{"formula": "T′-La2PdO4", "sg": "I4/mmm", "xc": "r²SCAN", "EFG V_zz (La) [×10²¹ V/m²]": 2.09, "EFG asymmetry (La)": 0.00, "modulus of the lanthanum nuclear quadrupole coupling e²Qq/h [MHz]": 10.4, "highest zero-field quadrupole resonance frequency of the La nuclei [MHz]": 2.23}
{"formula": "GdVO3", "sg": "Pnma", "xc": "r²SCAN+U", "elastic stiffness C44 [GPa]": 86.7, "elastic stiffness C55 [GPa]": 98.7, "elastic stiffness C66 [GPa]": 105}
{"formula": "InRhSbO6", "sg": "P-31c", "xc": "r²SCAN", "EFG V_zz (In) [×10²¹ V/m²]": -0.91, "EFG asymmetry (In)": 0.00, "modulus of the indium nuclear quadrupole coupling e²Qq/h [MHz]": 16.9, "highest zero-field quadrupole resonance frequency of the In nuclei [MHz]": 2.82, "EFG V_zz (Rh) [×10²¹ V/m²]": 9.64, "EFG asymmetry (Rh)": 0.00}
{"formula": "monoclinic Tl2CeYS4", "sg": "P2/m", "xc": "r²SCAN+rVV10", "electron effective mass m_e* at 2° from c [m0]": 2.9, "electron effective mass along b [m0]": 3.8, "m_e* (2° from a*) [m0]": 6.3}
{"formula": "orthorhombic Sr3H5Cl", "sg": "Cmcm", "xc": "r²SCAN", "CBM effective mass [m0]": 1.10}
{"formula": "orthorhombic BaPdCl5", "sg": "Immm", "xc": "r²SCAN+rVV10", "hole density-of-states effective mass [m0]": 2.6, "effective density of states in the valence band at 300 K [per cm³]": 1e+20, "energy separation to the next valence band of the same spin [eV]": 1.04}
{"formula": "orthorhombic InGa6Sn", "sg": "Amm2", "xc": "r²SCAN", "EFG V_zz (In) [×10²¹ V/m²]": 4.61, "EFG asymmetry (In)": 0.59, "modulus of the indium nuclear quadrupole coupling e²Qq/h [MHz]": 86.0, "highest zero-field quadrupole resonance frequency of the In nuclei [MHz]": 13.9, "EFG V_zz (Sn) [×10²¹ V/m²]": -9.56, "EFG asymmetry (Sn)": 0.15}
{"formula": "monoclinic NiPt", "sg": "P2/m", "xc": "r²SCAN", "average Bader charge of Ni [e]": 0.37, "average Bader charge of Pt [e]": -0.37}
{"formula": "monoclinic KAsS3", "sg": "P21", "xc": "r²SCAN+rVV10", "electron density-of-states effective mass [m0]": 1.5, "N_c at 300 K [per cm³]": 4.4e+19, "energy offset of the second conduction band from the first [eV]": 0.26, "hole effective mass [m0]": 1.6, "hole density-of-states effective mass [m0]": 3.4, "effective density of states in the valence band at 300 K [per cm³]": 1.6e+20}
{"formula": "MgPd2Au2", "sg": "C2/m", "xc": "r²SCAN", "ε_2^inter(3 eV)": 9.9, "ε_2^inter(5 eV)": 5.0}
{"formula": "orthorhombic Sr4CoNbO8", "sg": "Cmmm", "xc": "r²SCAN+U", "enthalpy of formation [eV atom⁻¹]": -2.9}
{"formula": "MoCoNi", "sg": "Imm2", "xc": "r²SCAN", "modulus of the cobalt nuclear quadrupole coupling e²Qq/h [MHz]": 58.2, "highest zero-field quadrupole resonance frequency of the Co nuclei [MHz]": 12.4, "EFG V_zz (Ni) [×10²¹ V/m²]": -0.76, "EFG asymmetry (Ni)": 0.62, "modulus of the nickel nuclear quadrupole coupling e²Qq/h [MHz]": 2.98, "highest zero-field quadrupole resonance frequency of the Ni nuclei [MHz]": 1.58}
{"formula": "tetragonal Mg3Ag4Al", "sg": "I4/mmm", "xc": "r²SCAN", "density of states at the Fermi energy [per eV per atom]": 0.21}
{"formula": "trigonal WMo2Se6", "sg": "P3m1", "xc": "HSE", "calculated minimum direct band gap [eV]": 1.69, "calculated fundamental gap including spin–orbit effects [eV]": 1.31, "calculated minimum vertical band gap in the presence of SOC [eV]": 1.37}
{"formula": "Zr2Te3", "sg": "P21/m", "xc": "r²SCAN+rVV10", "real part of the dielectric function at 633 nm": 6.1, "imaginary permittivity ε″ at 633 nm": 9.0}
{"formula": "tetragonal YMg2Pt9", "sg": "P4/mmm", "xc": "r²SCAN", "4d orbital population per Y atom (occupied states)": 2.3, "Y 4d-band center vs. E_F (occupied states) [eV]": -3.41, "5d orbital population per Pt atom (occupied states)": 9.0, "Pt 5d-band center vs. E_F (occupied states) [eV]": -3.21}